Within PBEsol, quasi-harmonic to first order, NdAlSi [I41md] is found to have an average linear thermal expansion coefficient at 300 K (PBEsol) of 9.7 10⁻⁶/K, an average linear thermal expansion coefficient from 300 to 1000 K calculated with PBEsol of 10.5 10⁻⁶/K and an average Grüneisen parameter at 300 K (PBEsol) of 1.45.
rhombohedral GeSe [R3m] was studied in r²SCAN+rVV10, averaged at 300 K, where its mean hole effective mass mh* equals 0.22 m_0.
In3SnPS3 [P3m1] was studied in rev-vdW-DF2, where its mean atomic volume equals 27.1 Å³/atom.
Within r²SCAN+rVV10, Rb2ZnTe3 [C2/m] (remark: without LO-TO splitting) is found to have a top zone-centre optical mode of 190 cm⁻¹.
SnBrF [P4/nmm] was studied in r²SCAN+rVV10 (remark: without LO-TO splitting), where its top zone-centre optical mode equals 269 cm⁻¹.
Li4BN2(N3) [C2/m] was studied in r2SCAN, where its total magnetic moment per atom equals 0.00 μB per atom.
Within DD-RSH-CAM with spin-orbit coupling, Ag2In2SiSe6 [Cc] is found to have a calculated energy gap of 1.81 eV. In the lab, it shows an optical gap of 1.68 eV (single crystal, 300 K, at fixed absorption level 300 cm-1, optical transmission).
InAlSe3 [Cmc2_1] was studied in r²SCAN+rVV10, where its calculated smallest direct band-gap energy Eg,dir equals 1.72 eV.
Li2GeSiO5 [Cm] was studied in r²SCAN+rVV10, where its ρ_calc equals 2.68 g/cm3, its energy above the convex hull of competing phases equals 117 meV per atom and its E_coh equals 5.29 eV/atom.
Within r2SCAN, Heusler LiAg2Sn is found to have an E_f of -0.19 eV/atom.
half-Heusler LiZnN was studied in DD-RSH-CAM with spin-orbit coupling, where its calculated DD-RSH-CAM Eg(min. direct) − Eg(fundamental) equals 0.00 eV.
SrRu2Sn2 [I4/mmm] was studied in PBEsol, where its ρ_calc equals 7.82 g/cm3 and its density of states at the Fermi level equals 0.42 per eV per atom.
rutile-type ZrO2 was studied in r2SCAN, where its DOS effective mass of electrons mde equals 3.09 m_0, its electron effective mass in the lightest direction equals 0.91 m_0, its electron effective mass in the heaviest direction equals 1.05 m_0, its interband spacing to the next-higher band at the electron band edge equals 0.19 eV, its DOS effective mass md* for holes equals 1.95 m_0 and its hole effective mass in the lightest direction equals 1.89 m_0.
Within r2SCAN, MgCu2Si [P6_3/mmc] is found to have a ρ_calc of 5.26 g/cm3, an energy above the convex hull of competing phases of 67 meV per atom, an E_coh of 3.67 eV/atom and a density of states at the Fermi level of 0.36 per eV per atom.
Within r²SCAN, harmonic, YB6 [Pm-3m] is found to have a lowest zone-center optical phonon frequency from r2SCAN (imaginary modes shown as negative) of 117 cm⁻¹, a r2SCAN frequency of the highest-lying Γ phonon before the LO-TO correction of 1346 cm⁻¹, a minimum r2SCAN phonon frequency at cell-doubling zone-boundary points (negative if imaginary) of 10 cm⁻¹, a r2SCAN imaginary soft-mode frequency (most negative value, 0 if none) of 0 cm⁻¹, a maximum phonon wavenumber at the r2SCAN level of 1346 cm⁻¹ and a phonon DOS centroid (r2SCAN) of 607 cm⁻¹.
Within r2SCAN, AlTa2N3 [R3m] is found to have a calculated energy gap of 0.00 eV.